DFT results

Crystal, Case, Method, Remark, Result
SiI₂ adsorbed on the Si-terminated Mo₃Si(110) surface pre-covered by 5.9 O nm⁻², 1.35 nm² cell, rev-vdW-DF2, "this method missed its lab check on clean surfaces; the layer rearranges into a higher form than its reference, and a lower one may exist; an adsorbed state may be short-lived", adsorption energy (negative if bound) -2.33 eV; change in adsorption energy from the clean surface (positive if weaker) 0.63 eV
N₂H₄ on the bare GaN(10-10) surface, "coverage 1.01 per nm², intact", rev-vdW-DF2//r2SCAN+rVV10, not checked against measurements, adsorption energy (negative if bound) -1.98 eV
Rh(C₂H₄)₂(acac) on Rh(111) with 10.2 Si atoms nm⁻² preadsorbed, "1.57 nm² cell, acac: acetylacetonate", r2SCAN+rVV10//rev-vdW-DF2, the same calculation in rev-vdW-DF2 missed its lab check on clean surfaces; the surface itself rearranges; a bond is so stretched that an adsorbate may be little more than its pieces; an adsorbed state may be short-lived; the slab's lower magnetic state isn't used, adsorption energy (negative if bound) -4.28 eV
cyclo[C(CHCH3)CHCHCHCH] adsorbed on Al-terminated NiAl(100), -, r2SCAN+rVV10//rev-vdW-DF2, the same calculation in rev-vdW-DF2 missed its lab check, adsorption energy (negative if bound) -3.67 eV; formation energy (against CH4(g) and H2(g)) 5.67 eV
CH3 adsorbed on Si-terminated PtSi(011) (axes b < a < c) precovered with 3.8 CH3 per nm², 1.58 nm² cell, RPBE//rev-vdW-DF2, the same calculation in rev-vdW-DF2 missed its lab check on clean surfaces, adsorption energy (negative if bound) -2.50 eV; change in adsorption energy from the clean surface (positive if weaker) 0.15 eV
"O₂ on the α-Al₂O₃(1-102) facet, hydroxylated with 4.1 terminal and 4.1 bridging OH per nm²", "coverage 0.82 per nm², intact", RPBE-D3//r2SCAN+rVV10, not checked against measurements, adsorption energy (negative if bound) -0.06 eV
"SiH₂I₂ on OH/H-terminated Ge(100)-(2×1), one of each per dimer, with the OH groups all on one side of the dimer row", "coverage 0.78 per nm², intact", rev-vdW-DF2//r2SCAN+rVV10, "not checked against measurements; at best metastable, as a reacted form is lower in r2SCAN+rVV10", adsorption energy (negative if bound) -0.62 eV
"TaI₅(ads) on Al₃Ta(110) (Al-term., 7.2 CH₃/nm² preadsorbed)", 1.4 nm² cell, optB88-vdW//rev-vdW-DF2, the same calculation in rev-vdW-DF2 missed its lab check on clean surfaces; the layer has a lower arrangement that the search missed, adsorption energy (negative if bound) -0.78 eV